Task: estimate the r²SCAN+rVV10 result for the reaction N-H* + SiMe3(NMe2) → N-SiMe3* + HNMe2 (first ligand exchange) on aminated monoclinic HfO2(001), with 3.8 bridging NH2 and 3.8 bridging OH per nm² (1.06 nm² cell) (remark: not checked against measurements).
Answer: adsorption energy of the reactant before it reacts (negative values mean binding) -0.72 eV, energy change on going from the separated reactants to the separated products -0.28 eV, energy change from separated reactants to products still adsorbed on the surface -0.67 eV and energy needed to release the adsorbed product into the gas phase 0.40 eV